LiRu$_2$B$_2$ (space group P4/mbm), Mössbauer hyperfine parameters of 99Ru | r2SCAN meta-GGA | isomer shift (IS) at the Ru site relative to Ru metal: -0.38 mm/s | e²qQ for Ru: 0.16 mm/s | electric field gradient V$_{zz}$ at Ru: 2.08 ×10²¹ V/m² | Ru quadrupolar asymmetry parameter η$_Q$: 0.69
LaAlSi (space group I-4m2) | r2SCAN meta-GGA | average Bader volume per La atom: 23.5 Å^3 | average Bader volume per Al atom: 15.7 Å^3 | average Bader volume per Si atom: 28.2 Å^3